Simulation summary

Task: estimate the r²SCAN result for HfNb3C4 (Pm-3m).
Answer: modulus of rigidity 213 GPa and Young's modulus E 514 GPa

Task: estimate the r²SCAN result for La-4310 (I4/mmm, tetragonal).
Answer: modulus of rigidity 94 GPa and Young's modulus E 240 GPa

Task: estimate the r²SCAN result for PdBi$_2$O$_4$ (P4/ncc, tetragonal).
Answer: modulus of rigidity 22 GPa and Young's modulus E 59 GPa

Task: estimate the r²SCAN result for RbGeS$_2$ (Pnma, orthorhombic).
Answer: modulus of rigidity 11 GPa and Young's modulus E 27 GPa

Task: estimate the r2SCAN+rVV10 result for 1T-titanium(IV) telluride (P$\bar{3}$m1, trigonal).
Answer: modulus of rigidity 21 GPa and Young's modulus E 50 GPa

Q: What does r²SCAN give for Pd$_4$RbAs$_2$ (Cmmm, orthorhombic)?
A: The modulus of rigidity is 21 GPa and the Young's modulus E is 55 GPa.

Q: What does r²SCAN give for Rh$_2$NiYB (P4/mmm, tetragonal)?
A: The modulus of rigidity is 82 GPa and the Young's modulus E is 215 GPa.

Task: estimate the r2SCAN+rVV10 result for Cu$_2$GeSe$_2$S (Imm2, orthorhombic).
Answer: modulus of rigidity 30 GPa and Young's modulus E 79 GPa

Task: estimate the r2SCAN+rVV10 result for ZnInGaO4 (R3m).
Answer: modulus of rigidity 63 GPa and Young's modulus E 169 GPa

Task: estimate the r2SCAN+rVV10 result for AlZn$_5$La$_2$ (Cmcm, orthorhombic).
Answer: modulus of rigidity 38 GPa and Young's modulus E 98 GPa

Task: estimate the r²SCAN result for HgAsO$_3$ (P$\bar{3}$1m, trigonal).
Answer: modulus of rigidity 32 GPa and Young's modulus E 86 GPa

Q: What does r2SCAN+rVV10 give for AlCd$_2$BiO$_6$ (P2$_1$/c, monoclinic)?
A: The modulus of rigidity is 84 GPa and the Young's modulus E is 217 GPa.

Q: What does r2SCAN+rVV10 give for magnesium tetraboride (Pnma, orthorhombic)?
A: The modulus of rigidity is 119 GPa and the Young's modulus E is 289 GPa.

Task: estimate the r²SCAN result for Ni$_{16}$Mn$_{15}$Ti (Fm$\bar{3}$m, cubic).
Answer: modulus of rigidity 61 GPa and Young's modulus E 162 GPa

Q: What does r²SCAN give for MoRu4Al3 (Im-3m)?
A: The modulus of rigidity is 115 GPa and the Young's modulus E is 299 GPa.

Task: estimate the r²SCAN result for CdPd$_3$La$_2$ (Pmc2$_1$, orthorhombic).
Answer: modulus of rigidity 23 GPa and Young's modulus E 63 GPa